Computed values

PBEsol run on ordered Sc0.5In0.5N [R-3m, No. 166] finished: theoretical density = 6.561 g/cm3, nearest-neighbor distance averaged over all atoms = 2.264 angstrom, unit cell dimension a = 3.252 angstrom, c lattice constant = 15.57 angstrom, mean distance between the indium site and the 6 closest atoms = 2.321 angstrom
PET-MAD-S 1.6 (machine-learned potential) run on Nb2CN [R-3m, No. 166], +1.6% axial strain in the [0001] direction finished: energy relative to the unstrained structure = 2.438 meV/atom, uniaxial stress (tension positive) = 4.320 GPa
PBE+D3(BJ) run on VMoSTe3 [P3m1, No. 156] finished: DOS near EF (about ±0.2 eV) = 0.447 states/eV per atom, spin polarisation in the vicinity of the Fermi level = -46.12 %, largest on-site spin moment = 0.685 μ_B
SCAN run on TiZrHf2Si4 [Pm, No. 6] (remark: doubtful: it includes the strain energy of another functional's geometry) finished: formation energy from the elements = -0.82 eV atom⁻¹
rev-vdW-DF2 run on Fe3SSe2 [P4/nmm, No. 129], biaxial ε∥ = -1.6%, (001) plane finished: unit cell dimension a = 3.567 angstrom, c lattice constant = 16.11 angstrom, theoretical density = 5.792 g/cm3, nearest-neighbor distance averaged over all atoms = 2.225 angstrom, shortest Fe nearest-neighbour distance = 2.153 angstrom, distance from Fe to its farthest first-shell neighbor = 2.523 angstrom
PBEsol run on GaInO3 [R3c, No. 161], +4.5% axial strain in the [0001] direction finished: mean ε_trans = -0.912 %
PET-OMAD-S (machine-learned potential) run on wurtzite AlAs [P63mc], on the lattice of GaAs finished: VRH shear modulus G = 34.94 GPa, polycrystalline Young's modulus (Hill) = 90.31 GPa, single-crystal elastic constant C11 = 123.7 GPa, single-crystal elastic constant C12 = 55.26 GPa, single-crystal elastic constant C13 = 37.33 GPa, single-crystal elastic constant C33 = 144.8 GPa [observed: unstrained AlAs (F-43m): shear modulus = 42.4 GPa, Young's modulus = 116 GPa]
optB88-vdW run on Ru2Ta2CN3 [P3m1, No. 156] finished: DOS near EF (about ±0.2 eV) = 0.629 states/eV per atom
r²SCAN run on Mo2ZrHfSi2 [Pmc2_1, No. 26], biaxial ε∥ = +1.6%, (001) plane finished: distance from Mo to its farthest first-shell neighbor = 2.754 angstrom, ε⊥ (normal to the (001) plane) = -1.260 %
HSE06 run on CdCl2, 2D slab, biaxially strained in plane by +2% finished: E_vac − E_CBM = 3.50 eV
PBE run on AlCo2Ti [P4/mmm, No. 123] finished: mean atomic volume = 12.5 Å³ per atom
revPBE run on TiSnBa2O6 [Pmm2, No. 25] (remark: doubtful: it includes the strain energy of another functional's geometry) finished: formation energy from the elements = -2.44 eV atom⁻¹